Calculated properties

crystal; case; theory; remark; result
amorphous phase of InGaZnO4; reaction In-O + H2O → In-OH + H-O of one molecule with one In-O bond, at one 2.12 Å bond picked for a low transition state, with the attacked In bonded to 6 O, and the leaving O to 1 Zn and 2 In at angles of 116° and 138° to the bond, at the transition state; r2SCAN+rVV10; "a learned potential made the glass; other bonds change too; the attacked bond doesn't fully break"; "imaginary wavenumber with the rest of the glass held still 295 cm-1; distance from the attacked In to the leaving O 2.27 Å; distance from the attacked In to the molecule's O 2.75 Å; distance from the molecule's O to the transferred H 1.16 Å; distance from the leaving O to the transferred H 1.28 Å"
isolated W atom on bare Si(100) with tilted surface dimers in p(2×2) order; non-reacted adsorption configuration; rev-vdW-DF2; "the same calculation in r2SCAN+rVV10 missed its lab check; may include a change of the surface itself"; binding energy against the free atom (positive if bound) 5.91 eV
a free-standing (111) film of 8 cation layers cut from polar orthorhombic (Pca21) Hf0.5Zr0.5O2; polar axis c, Hf and Zr in alternate planes, bare; PBEsol on r2SCAN+rVV10 geometries; "not checked against measurements; includes the effect of the field from its faces' net charge"; "excess energy per surface area (mean of both faces, relative to the crystal) 1.439 J/m²; energy relative to the bulk monoclinic (P21/c) phase 310.0 meV per cation"
β-Si3N4(0001) with 6.0 NH2 and 6.0 NH per nm²; etch step (*N)2(*NH)Si(OH) + HCl(g) → (*N)2(*NH)SiCl + H2O(g) (HCl replacing OH), 1.50 nm² cell; r2SCAN+rVV10; -; "Si-Cl distance at the transition state (a bond that the reaction forms) 2.45 Å; O-H distance at the transition state (a bond that the reaction forms) 0.97 Å; Cl-H distance at the transition state (a bond that the reaction breaks) 2.02 Å; Si-O distance at the transition state (a bond that the reaction breaks) 2.59 Å"